DFT results

Within hybrid DFT (HSE06), Al₂B₄N₃P₃ (#21) (+3% uniaxial deformation along [100]) is found to have a calculated smallest direct gap of 1.459 eV.
NaRa₂O₆Br (#225) (constrained to the NaRa₂O₆I lattice) was studied in DD-r2SCANH, where its calculated smallest direct gap equals 3.709 eV.
Within r2SCAN+SOC, Ti2AlN (P63/mmc) is found to have a density of states within about 0.2 eV of the Fermi level of 0.447 states/eV per atom.
CsRbSe (F-43m) (on the lattice of CsRbTe) was studied in MS1, where its calculated smallest direct gap equals 2.140 eV.
Within SevenNet-l3i5 (machine-learned potential), AgRuGa (#47) is found to have a formation energy of 0.11 eV per atom.
Within hybrid DFT (HSE06), Ba₃Sc₂Cu₂O₅Te₂ (#139) is found to have a volume of 18.6 Å³ per atom.
Ba₂ZnO₂Cl₂ (#12) was studied in TPSS (remark: doubtful: it includes the strain energy of another functional's geometry), where its formation energy equals -2.32 eV per atom.
strontium triarsenide (SrAs₃) (#12) was studied in DFT (r2SCAN), where its lowest optical phonon at the zone centre (negative if imaginary) equals 49.33 cm⁻¹.
Within DFT (r2SCAN), lanthanum scandate (LaScO₃) (#187) is found to have a hole mass (harmonic mean over directions) of 1.550 m_e.
BaRu2C2 (I4/mmm) was studied in AM05, where its volume equals 16.1 Å³ per atom.
CdCoS₂ (#115) was studied in r2SCAN+rVV10 (remark: not the ground state), where its net magnetic moment equals 0.75 μB per atom.
IrNiCu (I4mm) (at 2.5 GPa) was studied in hybrid DFT (HSE06), where its lowest optical phonon at the zone centre (negative if imaginary) equals 134.4 cm⁻¹.